Compound  Space group  Case  Method  Remark  Result
RuAl  Pm-3m  step along [010] on the Al-ended (100) surface, unreconstructed, one layer high, from the vicinal (301) surface with terraces 8.9 Å wide, second lowest-energy edge termination in PBEsol at midway chemical potentials, whose least coordinated atom is Al with 8 neighbours, with 0.5 fewer Al atoms per period than the crystal and its terraces would have, for the Al atom with 9 neighbours within 3.09 Å  DFT (PBEsol)  -  z − z<sub>bulk</sub> (z along the outward normal of the vicinal surface) -0.19 angstrom; mean bond strain with respect to the bulk crystal -2.4 %
a single Ir adatom at a B step (with a triangular microfacet) of Rh(111)  -  -  RPBE  the adatom is metastable, as it's lower once it enters or rearranges the surface  energy at the lower step edge relative to the terrace -1.007 eV
gaseous MoCl(NH2)  -  name: amidochloromolybdenum  PBE0-D3(BJ)//ωB97X-D3(BJ)  not checked against measurements  vertical ionization energy 8.07 eV; adiabatic ionization energy (AIE) 7.66 eV; vertical EA 0.62 eV
GaP grown pseudomorphically on Si(001)  -  Ga atom (bonded to 4 P at 2.36 Å; 8.2 Å into the GaP from the interface) in a stack  HSE06 hybrid DFT  one small model of the interface  ground-state IAO charge of Ga 0.13 e